First-principles data

Formula	Symmetry	System	Functional	Result
VOF2	Pnn2	S incorporated on the O sublattice, 1/8 substitution	r2SCAN+D3(BJ)-ATM	total spin moment m_s of the cell 8 Bohr magnetons; max. atomic spin moment m_s 1.157 Bohr magnetons
IrY2Ge	P2_1/m	-	GGA-PBEsol	K_0 98 GPa